Simulation summary

Q: What does HSE06 give for the vanadium niobium molybdenum phosphide VNbMoP3 (No. 146)?
A: The minimum optical phonon frequency ω_min at the Γ point (imaginary modes negative) is 210.7 cm⁻¹.

Task: estimate the HSE06 result for intermetallic CrNi5 (No. 65).
Answer: mean density of states in a window of roughly ±0.2 eV centred on EF 0.319 states/eV per atom, spin polarization near EF -37.36 % and largest local spin magnetic moment μ_spin 3.309 μB

Task: estimate the PET-OMat-S (machine-learned potential) result for GaAl2N2P (No. 8) (remark: without LO-TO splitting).
Answer: highest Γ-point phonon frequency 659 cm⁻¹

Q: What does MACE-MPA-0 (machine-learned potential) give for Ba3PtO4 (I4/mmm)?
A: The minimum optical phonon frequency ω_min at the Γ point (imaginary modes negative) is -55.77 cm⁻¹.

Task: estimate the MACE-MPA-0 (machine-learned potential) result for the lithium copper oxide Li5CuO4 (No. 12) (biaxially strained by -1% in the (100) plane).
Answer: atomic volume 10 Å3/atom

Q: What does LDA give for CdHg4Se3Te2 (Imm2) (remark: doubtful: it includes the strain energy of another functional's geometry)?
A: The ΔHf is -0.2 eV per atom.

Q: What does PBEsol0 give for Hf2Sn2Se5S3 (No. 8)?
A: The computed bandgap is 2.0 eV.

Q: What does mTASK give for the barium strontium arsenide BaSr2As2 (No. 164) (remark: doubtful)?
A: The electron effective mass m* is 0.83 m0.

Q: What does HISS give for intermetallic RuPdGa2 (No. 225)?
A: The K0 is 207 GPa.

Q: What does PBEsol give for Cs2KCo3Se6 (C2/m) (remark: without LO-TO splitting)?
A: The highest Γ-point phonon frequency is 268 cm⁻¹.

Q: What does PBEsol give for intermetallic Mn4Fe2AlPb (No. 139) (remark: doubtful)?
A: The unit-cell edge length a is 5.416 Å and the unit cell dimension c is 7.052 Å.

Q: What does B1WC give for Ba2CN2F2 (P-3m1)?
A: The computed lowest direct bandgap is 5.042 eV.

Task: estimate the PET-OMAD-S (machine-learned potential) result for Be4Zn2S3Se3 (P3m1).
Answer: minimum optical phonon frequency ω_min at the Γ point (imaginary modes negative) 45.71 cm⁻¹

Task: estimate the r2SCAN result for In6AsPS4 (No. 12).
Answer: mean density of states in a window of roughly ±0.4 eV centred on EF 0.272 states/eV per atom

Q: What does PBEsol+D3 give for the silver tin antimonide AgSnSb (No. 216) (remark: without LO-TO splitting)?
A: The highest Γ-point phonon frequency is 118 cm⁻¹.

Q: What does HSE06 give for ZrPd5 (Cmmm)?
A: The mean density of states in a window of roughly ±0.2 eV centred on EF is 0.223 states/eV per atom.

Q: What does r2SCAN give for Zn3PBrI2 (No. 6)?
A: The low-frequency dielectric constant is 9.

Q: What does HSE06 give for the silver copper scandium selenide AgCuSc2Se4 (No. 121)?
A: The electron effective mass m* is 1.52 m0.

Q: What does PET-MAD-S 1.6 (machine-learned potential) give for Sn3Cd2HgTe6 (P3m1) (remark: without LO-TO splitting)?
A: The highest Γ-point phonon frequency is 155 cm⁻¹.

Q: What does AM05 give for the strontium tin sulfide SrSn2S3 (No. 139)?
A: The atomic volume is 25 Å3/atom.

Q: What does PBEsol give for intermetallic Cu6InGa (No. 187)?
A: The intrinsic resistivity at 300 K is 5 μΩ·cm.

Q: What does HISS give for InGa2SbAs2 (Cm)?
A: The computed lowest direct bandgap is 0.901 eV.

Q: What does rev-vdW-DF2 give for K2LiGaF6 (Fm-3m)?
A: The ΔHf is -2.9 eV per atom.

Task: estimate the r2SCAN result for the lithium niobium sulfide LiNbS3 (No. 161).
Answer: hole eff. mass (directional harmonic avg.) 0.823 m0